Computed values

| Compound | Functional | Remark | Bond dissociation energy D_0 [eV] |
|---|---|---|---|
| the gas-phase dissociation TiCpH → TiCp + H | CCSD(T)//ωB97X-D3(BJ) | not checked against measurements; a ground state's spin is unsure | 3.20 |